compound & symmetry & functional & net magnetization [μB/atom] \\
\hline
MgLa$_{2}$FeSe$_{3}$S$_{3}$ & R3, #146 & HSE06 & 0.1 \\